DFT results

trigonal Ti2Nb3CrN6 in P3m1 | PBEsol | V/N: 9.8 Å³/atom
trigonal TeBiCl in P3m1 | rev-vdW-DF2 | V/N: 32.9 Å³/atom
cubic Mn3As in Pm-3n | MS-PBEl | DOS near EF (about ±0.2 eV): 0.383 states/eV per atom | spin polarization near EF: -2.19 % | maximum local spin moment: 1.969 Bohr magnetons
orthorhombic NbWPtCu in Pmm2, at p = 4 GPa | MACE-MPA-0 (machine-learned potential) | V/N: 14.9 Å³/atom